Simulation summary

compound	symmetry	functional	result
tetragonal ordered Hg₀.₅Zn₀.₅S	I4̄2d	DFT-r2SCAN	G-modulus 24 GPa; Young's modulus 64 GPa
cubic AlAsS	P2₁3	r2SCAN+rVV10	density 4.09 g/cm3; energy above the convex hull of competing phases 202 meV/atom; atomization energy per atom 3.93 eV per atom